rigid-ion Morse (force field) predicts that SnGe2SiO8 (C2) has a Voigt–Reuss–Hill shear modulus of 20.54 GPa and an aggregate Young's modulus Y (VRH) of 32.60 GPa. PET-OMAD-S (machine-learned potential) predicts that Sn3C5 (P-43m) has a volume per atom of 12.8 Å³/atom. GFN1-xTB (tight binding) predicts that SnSi7 (Pmm2) (pressure: 2 GPa) has a calculated band-gap energy of 0.00 eV. r²SCAN gives Na4RuPtSb4 (C2/m) (+2.25% uniaxial strain parallel to [010]) a longest Ru–X distance (X = first-shell neighbor) of 3.039 Å. GGA-PBEsol gives CaSnZr2O6 (P4/mmm) (remark: without LO-TO splitting) a maximum zone-center phonon frequency (no LO-TO splitting) of 789 cm^-1. GGA-PBE predicts that vanadium dioxide(B) has a minimum first-shell coordination distance d_min of O of 1.693 Å and a longest O–X distance (X = first-shell neighbor) of 2.108 Å. GGA-PBE predicts that InGaN2 (R3m) has a lattice constant a of 3.394 Å, a c lattice constant of 16.73 Å, a mass density of 6.342 g/cc and an average nearest-neighbor distance of 2.017 Å. HSE06@PBE gives Al2PAs (P3m1) (+3% [0001] uniaxial strain, lateral dimensions fixed) a calculated band-gap energy of 1.84 eV.